First-principles data

Ni8SnAs2(100) surface (P-1), 12.3 Å thin film / r2SCAN / DOS within ~0.2 eV of EF: 0.677 states/eV per atom
Fe8Al3(10-11) surface (R-3m), 6.9 Å thin film / PBEsol / DOS within ~0.2 eV of EF: 0.875 states/eV per atom / near-EF spin polarization: -36.71 % / maximum site-projected spin moment: 2.615 μB
CeNiSb2 (P4/nmm), (101) surface, 11.8 Å film / PBEsol / DOS within ~0.2 eV of EF: 1.903 states/eV per atom
PtAu3(110) surface (Pmmm), 7.0 Å thin film / r2SCAN+SOC (remark: doubtful) / DOS within ~0.2 eV of EF: 0.402 states/eV per atom
Pt5Pd (P4/mmm) / r2SCAN+SOC / DOS within ~0.2 eV of EF: 1.594 states/eV per atom
Pd2Zn5, film with its surfaces parallel to the (100) planes, around 13 angstroms thick, outermost zinc swapped out for lithium / r2SCAN / DOS within ~0.2 eV of EF: 0.318 states/eV per atom
SrAu2Ag2 (I4/mmm) / vdW-DF3-opt2 / DOS within ~0.2 eV of EF: 0.373 states/eV per atom
InBNP (Cm) / r2SCAN / DOS within ~0.2 eV of EF: 0.221 states/eV per atom